harmonic transition-state theory on optB88-vdW//rev-vdW-DF2 gives the reaction Ir(acac)(CO)$_{2}$* → Ir(CO)$_{2}$* + acac* on Ir(111) precovered with 3.7 NH per nm² (1.61 nm² cell, acac: acetylacetonate) (remark: the same calculation in rev-vdW-DF2 missed its lab check on clean surfaces' barriers; the layer has a lower arrangement that the search missed; the barrier may be far too high, as the path may not begin at the reactant's lowest pose; the layer rearranges into a higher form than its reference, and a lower one may exist; the search may have missed a lower arrangement of the layer; DFT didn't follow the whole path; may be too fast, as any rise to the separated fragments isn't counted) a log10 of the forward rate coefficient in s⁻¹ at 200 °C of -3.2, a log10 of the forward rate coefficient in s⁻¹ at 300 °C of -0.3, a log10 of the forward rate coefficient in s⁻¹ at 400 °C of 1.7 and a log10 of the reactive uptake coefficient at 300 °C, excluding site blocking by the layer of 0.0.
harmonic transition-state theory on rev-vdW-DF2 predicts that the reaction CH4* → CH3* + H* on Si-terminated C54-TiSi2(111) precovered with 10.3 CH3 per nm² (1.36 nm² cell) (remark: this method missed its lab check on clean surfaces' barriers; the surface itself rearranges; the layer rearranges into a lower form than its reference; the layer has a lower arrangement that the search missed; the barrier may be too high, as the path starts above the reactants' lowest state; counts from the reactant's rearranged layer; the top may be too high, as its layer is in a higher form than the reactant's; may include a further rebuilding of the surface) has a log10 of the forward rate coefficient in s⁻¹ at 200 °C of -23.7, a log10 of the forward rate coefficient in s⁻¹ at 300 °C of -17.9 and a log10 of the forward rate coefficient in s⁻¹ at 400 °C of -13.9.
harmonic transition-state theory on optB88-vdW//rev-vdW-DF2 gives SiH(CH$_{3}$)$_{3}$(ads) → Si(CH$_{3}$)$_{3}$(ads) + H(ads) on Mo(110) at a CH$_{3}$ precoverage of 7.1 nm⁻² (periodic surface cell of 1.12 square nanometres) (remark: the same calculation in rev-vdW-DF2 missed its lab check on clean surfaces' barriers; may be too fast, as any rise to the separated fragments isn't counted) a log10 of the forward rate coefficient in s⁻¹ at 200 °C of 4.7, a log10 of the forward rate coefficient in s⁻¹ at 300 °C of 5.8 and a log10 of the forward rate coefficient in s⁻¹ at 400 °C of 6.5.
harmonic transition-state theory on RPBE//rev-vdW-DF2 gives the reaction Ru(acac)2(CO)2* → Ru(CH3C(O)CHC(CH2)O)(acac)(CO)2* + H* on Ru(0001) precovered with 5.0 CH3 per nm² (1.59 nm² cell, acac: acetylacetonate) (remark: may be too fast, as any rise to the separated fragments isn't counted; the reactant is unbound in this method, so this means little) a log10 of the forward rate coefficient in s⁻¹ at 200 °C of 10.7, a log10 of the forward rate coefficient in s⁻¹ at 300 °C of 11.1 and a log10 of the forward rate coefficient in s⁻¹ at 400 °C of 11.3.
harmonic transition-state theory on RPBE//rev-vdW-DF2 gives the surface reaction AlBr$_{2}$I* → AlBrI* + Br* on aluminum-terminated D023-ZrAl$_{3}$(110) a log10 of the forward rate coefficient in s⁻¹ at 200 °C of 12.3, a log10 of the forward rate coefficient in s⁻¹ at 300 °C of 12.3, a log10 of the forward rate coefficient in s⁻¹ at 400 °C of 12.3, a log10 of the reverse rate constant in s⁻¹ at 300 °C, per site at unit coverages of 10.1 and a log10 of the reaction probability per gas-surface collision at 300 °C of 0.0.
harmonic transition-state theory on RPBE//rev-vdW-DF2 gives the dissociation of adsorbed AlH(CH$_{3}$)$_{2}$ into adsorbed AlH(CH$_{3}$) and CH$_{3}$ on the Al-terminated θ-CuAl$_{2}$(001) surface bearing 2.2 hfac per nm² (1.83 nm² cell, hfac: hexafluoroacetylacetonate) (remark: the layer rearranges into a lower form than its reference; counts from the reactant's rearranged layer; the search may have missed a lower arrangement of the layer) a log10 of the forward rate coefficient in s⁻¹ at 200 °C of 8.5, a log10 of the forward rate coefficient in s⁻¹ at 300 °C of 9.2 and a log10 of the forward rate coefficient in s⁻¹ at 400 °C of 9.8.
harmonic transition-state theory on rev-vdW-DF2 gives the reaction SiBrI3* → SiI3* + Br* on Mo/Si-terminated tetragonal MoSi2(110) (remark: this method missed its lab check on barriers; the barrier may be too low, as DFT didn't follow the whole path) a log10 of the forward rate coefficient in s⁻¹ at 200 °C of 8.6, a log10 of the forward rate coefficient in s⁻¹ at 300 °C of 9.3, a log10 of the forward rate coefficient in s⁻¹ at 400 °C of 9.7, a log10 of the reverse rate constant in s⁻¹ at 300 °C, per site at unit coverages of 3.0 and a log10 of the reaction probability per gas-surface collision at 300 °C of 0.0.
harmonic transition-state theory on RPBE//rev-vdW-DF2 gives the step with initial state cyclo[CCHCHCHCCHCHCH]* and final state CHCHCCHCHCHCCH* on Rh (100) a log10 of the forward rate coefficient in s⁻¹ at 200 °C of 5.6, a log10 of the forward rate coefficient in s⁻¹ at 300 °C of 7.0, a log10 of the forward rate coefficient in s⁻¹ at 400 °C of 7.9 and a lg(k$_{rev}$/s⁻¹) at 300 °C of -4.2.
harmonic transition-state theory on optB88-vdW//rev-vdW-DF2 predicts that the reaction Co(acac)3* → Co(acac)2* + acac* on Co/Si-terminated CoSi2(110) (acac: acetylacetonate) (remark: the same calculation in rev-vdW-DF2 missed its lab check on barriers; DFT didn't follow the whole path) has a log10 of the forward rate coefficient in s⁻¹ at 200 °C of 7.5, a log10 of the forward rate coefficient in s⁻¹ at 300 °C of 8.7, a log10 of the forward rate coefficient in s⁻¹ at 400 °C of 9.6, a log10 of the reverse rate constant in s⁻¹ at 300 °C, per site at unit coverages of -9.8 and a log10 of the reaction probability per gas-surface collision at 300 °C of 0.0.
harmonic transition-state theory on optB88-vdW//rev-vdW-DF2 gives the reaction CH2NH2* → CH2NH* + H* on Al/Ru-terminated RuAl(110) (remark: the same calculation in rev-vdW-DF2 missed its lab check on barriers) a log10 of the forward rate coefficient in s⁻¹ at 200 °C of 4.5, a log10 of the forward rate coefficient in s⁻¹ at 300 °C of 6.1, a log10 of the forward rate coefficient in s⁻¹ at 400 °C of 7.2 and a log10 of the reverse rate constant in s⁻¹ at 300 °C, per site at unit coverages of 1.7.
harmonic transition-state theory on RPBE//rev-vdW-DF2 predicts that H atom transfer from adsorbed CH$_{3}$OH to the Al-terminated NiAl(100) surface, leaving CH$_{2}$OH* has a log10 of the forward rate coefficient in s⁻¹ at 200 °C of -0.8, a log10 of the forward rate coefficient in s⁻¹ at 300 °C of 1.4, a log10 of the forward rate coefficient in s⁻¹ at 400 °C of 3.0, a log10 of the reverse rate constant in s⁻¹ at 300 °C, per site at unit coverages of -3.0 and a log10 of the reaction probability per gas-surface collision at 300 °C of -10.7.
harmonic transition-state theory on r2SCAN+rVV10//rev-vdW-DF2 gives H atom transfer from adsorbed CH$_{3}$CHCH to the Al-terminated Ni$_{2}$Al$_{3}$(10$\bar{1}$1) surface, leaving CH$_{2}$CHCH* (remark: the same calculation in rev-vdW-DF2 missed its lab check on barriers) a log10 of the forward rate coefficient in s⁻¹ at 200 °C of 3.0, a log10 of the forward rate coefficient in s⁻¹ at 300 °C of 4.7, a log10 of the forward rate coefficient in s⁻¹ at 400 °C of 5.9 and a log10 of the reverse rate constant in s⁻¹ at 300 °C, per site at unit coverages of 0.8.